Calculated properties

Formula	Symmetry	Functional	Calculated lowest direct bandgap [eV]
CdSc<sub>2</sub>SnO<sub>6</sub>	R3, #146	MS-B86bl	3.024